Computed values

r²SCAN gives (Be, Zr)-codoped w-GaN with Be on 25% and Zr on 25% of cation sites (zero pressure, one Ga24Be12Zr12N48 SQS) (remark: not checked against measurements) a static dielectric constant perpendicular to c at fixed strain of 13.08 and a κ33 (static, fixed strain) of 19.51.
r²SCAN gives wurtzite GaN with Ca on 12.5% of the cation sites and Ge on 12.5% of the cation sites (stress-free, one quasi-random Ga36Ca6Ge6N48 cell) (remark: not checked against measurements) a static dielectric constant perpendicular to c at fixed strain of 10.51 and a κ33 (static, fixed strain) of 11.27.
r²SCAN gives (Zn, Ge)-codoped w-GaN with Zn on 25% and Ge on 25% of cation sites (zero pressure, one Ga24Zn12Ge12N48 SQS) (remark: not checked against measurements) a static dielectric constant perpendicular to c at fixed strain of 10.52 and a κ33 (static, fixed strain) of 11.40.
r2SCAN+rVV10 predicts that (Na, Al)-codoped w-ZnO with Na on 25% and Al on 25% of cation sites (zero pressure, one Zn24Na12Al12O48 SQS) (remark: not checked against measurements) has a static dielectric constant perpendicular to c at fixed strain of 8.25 and a κ33 (static, fixed strain) of 8.62.
HSE06 predicts that wurtzite ZnO with Co on 33.3% of the cation sites (stress-free, one quasi-random Zn32Co16O48 cell) (remark: not checked against measurements; an electronic state is unsure) has a static dielectric constant perpendicular to c at fixed strain of 8.10 and a κ33 (static, fixed strain) of 8.75.
LDA predicts that wurtzite GaN with Ca on 4.17% of the cation sites and Ge on 4.17% of the cation sites (stress-free, one quasi-random Ga44Ca2Ge2N48 cell) (remark: not checked against measurements) has a static dielectric constant perpendicular to c at fixed strain of 9.94 and a κ33 (static, fixed strain) of 10.93.
r²SCAN gives (Zn, Ge)-codoped w-GaN with Zn on 12.5% and Ge on 12.5% of cation sites (zero pressure, one Ga36Zn6Ge6N48 SQS) (remark: not checked against measurements) a static dielectric constant perpendicular to c at fixed strain of 10.14 and a κ33 (static, fixed strain) of 11.23.